Calculated properties

PBEsol gives the point defect C_N (next to 3 Sc and 3 Y) in YScAlN3 in P3m1, #156 (1 in 12) (remark: doubtful: it includes the strain energy of another functional's geometry) a ΔE_sub of 4.28 eV.